{"formula": "film of Sb2S3(100) on cubic LaAlO3(110)", "xc": "r2SCAN+rVV10", "work of separation [J/m^2]": 0.664, "shortest distance across the interface [Å]": 2.30, "interface dipole (ID) [eV]": 0.149}
{"formula": "AgTaO3/LaAl0.25Sc0.75O3, (001) orientation, at the in-plane lattice constant of LaAl0.25Sc0.75O3", "xc": "a dielectric-dependent hybrid with spin–orbit coupling", "remark": "this method failed a lab check: barrier for electrons", "CBO (LaAl0.25Sc0.75O3 − AgTaO3) [eV]": 2.44}
{"formula": "film of TiSi2(111) [Fddd] on MoO3(100)", "xc": "r2SCAN+rVV10", "shortest distance across the interface [Å]": 1.63, "interface dipole (ID) [eV]": -1.96}
{"formula": "film of MgAl2O4(111) on Mg2SiO4(100)", "xc": "r2SCAN+rVV10 with HSE06 band edges", "VBO (MgAl2O4 − Mg2SiO4) [eV]": 1.59, "CBO (MgAl2O4 − Mg2SiO4) [eV]": 2.08}
{"formula": "film of FePt(001) on SrTiO3(100)", "xc": "r2SCAN+rVV10", "remark": "this method failed a lab check: work of separation", "work of separation [J/m^2]": 3.17}
{"formula": "film of LaNi2(110) on cubic ZnS(110)", "xc": "r2SCAN+rVV10", "remark": "this method failed a lab check: work of separation", "work of separation [J/m^2]": 1.58}
{"formula": "Fm-3m KF(100) on Cmcm MgTi2O5(001)", "xc": "r2SCAN+rVV10 with HSE06 band edges", "VBO (KF − MgTi2O5) [eV]": -2.31, "CBO (KF − MgTi2O5) [eV]": 1.64}
{"formula": "InAlTeO6", "sg": "P321", "xc": "r2SCAN+rVV10", "magnetic moment per atom [μB per atom]": 0.00}
{"formula": "film of Hf(0001) on Na2O(111)", "xc": "r2SCAN+rVV10", "remark": "this method failed a lab check: work of separation", "work of separation [J/m^2]": 0.453}
{"formula": "Fm-3m LuS(100) on Pm-3m SrTiO3(100)", "xc": "r2SCAN+rVV10", "shortest distance across the interface [Å]": 2.33, "interface dipole (ID) [eV]": -1.49}
{"formula": "η-Hf3N2", "xc": "r2SCAN+rVV10", "magnetic moment per atom [μB per atom]": 0.00}
{"formula": "Pt(111)/LaGaO3(110) stack", "xc": "r2SCAN+rVV10 with HSE06 band edges", "remark": "this method failed a lab check: a barrier's change between two metals on one substrate", "Φ_Bn [eV]": 2.78, "Φ_Bp [eV]": 2.72}